DFT results

compound, case, theory, remark, log10 of the rate constant of crossing the barrier in s⁻¹ (100 °C), log10 of the rate constant of crossing the barrier in s⁻¹ (200 °C), log10 of the rate constant of crossing the barrier in s⁻¹ (300 °C), log10 of the rate constant of crossing the barrier in s⁻¹ (400 °C)
α-cristobalite SiO2(101) surface with 4.9 single silanol groups/nm², "reaction O-Hf(OiPr)3* → O-HfH(OiPr)2* + Me2C=O (β-hydride elimination; following O-H* + Hf(OiPr)4 → O-Hf(OiPr)3* + iPrOH; the grafted Hf is bonded to one O and one OH of the surface), 1.63 nm² cell", transition-state theory on HSE06-D3(BJ)//r2SCAN+rVV10, not checked against measurements; the products lie above the transition state, -8.9, -4.2, -1.2, 1.0